{"compound": "La2P4O13", "space_group": "C2221", "method": "r²SCAN", "valence-band separation E_v1 − E_v2 [eV]": 0.00}